Ga2BC2 (I4/mmm) by PET-OMAD-S (machine-learned potential) => energy of formation 0.68 eV/atom
InGaAsP (Pmm2) by SCAN (remark: doubtful: it includes the strain energy of another functional's geometry) => energy of formation -0.34 eV/atom
La2InPbSi2 (Imm2) by MACE-MPA-0 (machine-learned potential) => energy of formation -0.39 eV/atom
MgHgSe2 (R-3m) by vdW-DF-cx => energy of formation -0.76 eV/atom